With r2SCAN+rVV10, we obtain for GeH₂I₂ (Fmm2) a V_zz(I) of 77.59 10²¹ V/m², an EFG asymmetry parameter η at I of 0.14 and a frequency of the upper ¹²⁷I NQR line of 385.7 MHz.
Calculations on SnICl (Pnma) with r²SCAN yield a V_zz(I) of -29.83 10²¹ V/m², an EFG asymmetry parameter η at I of 0.07 and a frequency of the upper ¹²⁷I NQR line of 148.7 MHz.
With r2SCAN+D4, we obtain for AgIF₄ (I4/mcm) a V_zz(I) of -232.24 10²¹ V/m², an EFG asymmetry parameter η at I of 0.01 and a frequency of the upper ¹²⁷I NQR line of 1159.0 MHz.
With r²SCAN, we obtain for SnI₂Cl₆ (Imm2) a V_zz(I) of 192.28 10²¹ V/m², an EFG asymmetry parameter η at I of 0.05 and a frequency of the upper ¹²⁷I NQR line of 959.1 MHz.
With r²SCAN, we obtain for TaI2ClF6 (Cc) a V_zz(I) of 163.47 10²¹ V/m², an EFG asymmetry parameter η at I of 0.18 and a frequency of the upper ¹²⁷I NQR line of 810.8 MHz.
Calculations on Ag₃ICl₄ (C2/m) with r2SCAN+D4 yield a V_zz(I) of 192.17 10²¹ V/m², an EFG asymmetry parameter η at I of 0.02 and a frequency of the upper ¹²⁷I NQR line of 959.0 MHz.
With r²SCAN, we obtain for GaIBr₂Cl₂ (P2/c) a V_zz(I) of 199.67 10²¹ V/m², an EFG asymmetry parameter η at I of 0.03 and a frequency of the upper ¹²⁷I NQR line of 996.3 MHz.
With r2SCAN+D4, we obtain for AgIF₂ (R-3m) a V_zz(I) of 218.85 10²¹ V/m², an EFG asymmetry parameter η at I of 0.00 and a frequency of the upper ¹²⁷I NQR line of 1092.2 MHz.
Calculations on CsICl4 (I4/mcm) with r²SCAN yield a V_zz(I) of -182.96 10²¹ V/m², an EFG asymmetry parameter η at I of 0.01 and a frequency of the upper ¹²⁷I NQR line of 913.1 MHz.
With r2SCAN+D4, we obtain for H₅IO₃ (Pc) a V_zz(I) of 192.57 10²¹ V/m², an EFG asymmetry parameter η at I of 0.01 and a frequency of the upper ¹²⁷I NQR line of 961.0 MHz.
Calculations on Cs₂PtI₆ (Fm-3m) with r2SCAN+rVV10 yield a V_zz(I) of 82.04 10²¹ V/m², an EFG asymmetry parameter η at I of 0.00 and a frequency of the upper ¹²⁷I NQR line of 409.5 MHz.
Calculations on TeICl (P2₁/m) with r2SCAN+D4 yield a V_zz(I) of 105.79 10²¹ V/m², an EFG asymmetry parameter η at I of 0.03 and a frequency of the upper ¹²⁷I NQR line of 527.9 MHz.
Calculations on TeI₂Br (C2/m) with r²SCAN yield a V_zz(I) of 80.15 10²¹ V/m², an EFG asymmetry parameter η at I of 0.36 and a frequency of the upper ¹²⁷I NQR line of 390.6 MHz.